ωB97M-V/C-PCM//B3LYP-D4 predicts that the splitting of the silicon model compound SiH(SiH₃)₂-SiH₃ at the Si-Si bond by the HF₂⁻ anion in water (2 further explicit waters, etchant at 1 mol/L, an alternative to the lowest path found, associative path) (remark: this method missed its lab check) has a Gibbs energy barrier at 25 °C (largest rise from the reactants or any minimum reached first) of 110.2 kJ/mol. DFT (r2SCAN) gives an In atom (with a share of the trapped electrons; neighbours O at 2.08, 2.12, 2.19, 2.20 and 2.34 Å; nearest metal Ga at 3.07 Å; 2.19 Å from the defect) at an O vacancy with one H 4.4 Å away (charge -1; as H on metal; the missing O was bonded to 3 In; the metals nearest to the vacant site are In at 1.5 Å, In at 2.2 Å, Ga at 2.5 Å, In at 2.7 Å and In at 3.5 Å) in amorphous In-Ga-Zn-O (In:Ga:Zn = 3:1:2) (remark: such values missed their lab check, which had only other elements; a learned potential made the glass; it may ionize in a larger cell; metals trap two of the electrons, and in HSE06 such forms are almost never as stable as charge +1; includes a lasting rearrangement of the glass) a quadrupole coupling C_Q of ¹¹⁵In of -282 MHz and a field-gradient asymmetry η of 0.42.